{"compound": "amorphous Si3N4 with 4.3 NH2 and 4.3 NH per nm²", "system": "reaction N-H* + MoO2Cl2 → N-MoO2Cl* + HCl at a full inhibitor layer of butyltrihydroxysilane (bound by Si(nBu)(OH)3 + NH2* → SiC4H11O3* + NH3; 3.4 per nm²), less one molecule per cell,, 1.16 nm² cell", "method": "HSE06-D3(BJ)//r²SCAN+rVV10", "remark": "not checked against measurements; its edge-sharing tetrahedra may be unusually reactive; one patch of a glass that a learned potential made; the reference layer relaxed to a lower form; the separated products may be too high; the slab has a lower form", "ΔE, separated reactants → separated products [eV]": -0.19}
{"compound": "hydroxylated α-Al2O3(0001), with 15.3 bridging OH per nm²", "system": "reaction O-MoF5* + H2O → O-MoF4(OH)* + HF (co-reactant's ligand exchange; following O-H* + MoF6 → O-MoF5* + HF; the grafted Mo is bonded to one O of the surface), 1.37 nm² cell", "method": "RPBE//r²SCAN+rVV10", "remark": "not checked against measurements; other bonds change too", "energy of reaction between isolated reactants and isolated products [eV]": -0.09, "E_des of the gaseous product [eV]": -0.04}
{"compound": "TiHCl3* + H* → TiCl3* + H2* on Al-terminated Al3Ti(110)", "method": "RPBE//rev-vdW-DF2", "remark": "this method puts whole depositions too far uphill", "energy change of the surface reaction, each species adsorbed on its own [eV]": 0.37}
{"compound": "baddeleyite (ZrO2)", "system": "F-for-O substitution, charge 0, spin 1/2, on the O site with 3 Zr at a mean 2.09 Å, about C1 symmetry, nucleus: Zr with 7 O at 2.07 to 2.29 Å, 3.32 Å from the atom with the most spin", "method": "DD-PBE0 on HSE06 geometries", "remark": "hardly checked against measurements for such a metal; the orbital term is left out, and may be large; the isotropic part lacks core polarization", "axial hyperfine parameter b of ⁹¹Zr (defined by A∥ = a + 2b) [MHz]": -2.03}
{"compound": "indium zinc oxide (amorphous, 1 In per 2 Zn)", "system": "In atom (with a share of the trapped electrons; neighbours O at 2.22, 2.22, 2.35 and 2.43 Å; nearest metal Zn at 2.69 Å; 1.93 Å from the defect) at an O vacancy holding one H (charge -1; as H on metal; the missing O was bonded to 1 In and 3 Zn; nearest metals In at 1.9 Å, Zn at 1.9 Å, Zn at 2.3 Å, Zn at 2.4 Å and Zn at 3.6 Å)", "method": "r2SCAN", "remark": "not checked against measurements; a learned potential made the glass; it may ionize in a larger cell; metals trap two of the electrons, and in HSE06 such forms are almost never as stable as charge +1; without the cell's charged background, about 0.2 eV higher per unit of positive charge; with the core hole its sign may differ", "In 1s binding energy shift without final-state effects, relative to the In average in the defect-free film [eV]": 0.16, "initial-state In 1s core-level shift (CLS) from the same atom's binding energy in the pristine structure [eV]": 0.07}
{"compound": "gaseous TiCl4(OMe2)", "system": "name: tetrachloro(dimethyl ether)titanium", "method": "binary-encounter-Bethe (BEB) theory on Hartree-Fock orbitals with an ωB97M-V threshold", "remark": "not checked against measurements; Hartree-Fock's electronic state may differ from DFT's", "maximum total electron-impact ionization cross section [Å²]": 21.8, "electron energy E_max at peak ionization cross section [eV]": 76}
{"compound": "amorphous In-Ga-Zn oxide (In:Ga:Zn = 5:1:6)", "system": "In atom (with a share of the trapped electrons; neighbours O at 2.08, 2.16 and 2.19 Å; H at 2.24 Å; nearest metal Zn at 2.56 Å; 1.97 Å from the defect) at an O vacancy holding one H (charge -1; as H on metal; the missing O was bonded to 2 In and 2 Zn; nearest metals Zn at 1.8 Å, In at 2.0 Å, Zn at 2.3 Å, In at 2.7 Å and In at 3.7 Å)", "method": "LAK on r²SCAN geometries", "remark": "such values missed their lab check, which had only other elements; a learned potential made the glass; it may ionize in a larger cell; metals trap two of the electrons, and in HSE06 such forms are almost never as stable as charge +1", "C_Q(¹¹⁵In) [MHz]": 255, "electric-field-gradient (EFG) asymmetry η": 0.87}
{"compound": "baddeleyite-type HfO2", "system": "S-for-O substitution, on the O site with 3 Hf neighbours at a mean 2.08 Å, net spin 0 μB at charge +6 and 1 μB at charge +5, in a metastable form at charge +5", "method": "DD-r²SCAN", "remark": "it has rearranged away from the named sites; the same atoms are lower as another defect; one charge is never the lowest (negative U); an unsure charge correction; such values missed their lab check", "Franck–Condon energy EFC in final charge state +6, from the ground-state geometry of initial charge state +5 [eV]": 2.85, "Huang–Rhys S of the final charge state +6 after a vertical transition at the geometry of charge state +5": 45, "effective phonon frequency ħΩ for charge state +6 in the +6/+5 configuration coordinate diagram [meV]": 61, "Franck–Condon energy EFC in final charge state +5, from the ground-state geometry of initial charge state +6 [eV]": 1.67, "Huang–Rhys S of the final charge state +5 after a vertical transition at the geometry of charge state +6": 49, "effective phonon frequency ħΩ for charge state +5 in the +6/+5 configuration coordinate diagram [meV]": 31}
{"compound": "low-cristobalite SiO2 (101) facet terminated by single silanols at 4.9/nm²", "system": "C atom (in a molecule with no bond to the surface; bonded to 2 H, O and C) of intact adsorbed BuOH, coverage 0.61 per nm²", "method": "HSE06 ΔSCF on r²SCAN+rVV10 geometries", "remark": "its lab check passed, but had no case like this", "C 1s core-electron binding energy (CEBE) from the adsorbate-free substrate's vacuum level on a scale anchored to one measured line [eV]": 292.32}
{"compound": "indium zinc oxide (amorphous, 5 In per 1 Zn)", "system": "O atom (bonded to 3 In; 2.46 Å from the defect) at an O vacancy (charge 0; the missing O was bonded to 4 In; nearest metals In at 2.0 Å, In at 2.1 Å, In at 2.3 Å, In at 2.4 Å and In at 3.5 Å)", "method": "LAK on r²SCAN geometries", "remark": "such values missed their lab check; a learned potential made the glass; it may ionize in a larger cell", "¹⁷O C_Q [MHz]": 4.80}
{"compound": "CsCl-type LuCd", "space_group": "Pm-3m", "system": "r2SCAN structure", "method": "LAK", "resistivity–mean free path product, constant-λ approximation [×10⁻¹⁶ Ω m²]": 12.2}
{"compound": "clean NiSi(010) slab (Miller indices referred to the Pnma cell with b shortest)", "system": "surface Si atom (bonded to 4 Ni and Si, and to Cl of the adsorbate; 0.1 Å above the adsorbate-free surface's top heavy atom; one of 3 alike) beside reacted MoCl5 (split into Cl4Mo (on Ni and Si) and Cl (on Si)), coverage 0.89 per nm²", "method": "r²SCAN+rVV10", "remark": "the thin slab distorts; the surface is metastable, as it has a lower form; other products may be lower", "d_min(Si–Ni) [Å]": 2.27, "length of the longest silicon–nickel bond [Å]": 2.42, "r(Si-Si) [Å]": 2.45, "length of the Si-Cl bond to the adsorbed species [Å]": 2.28}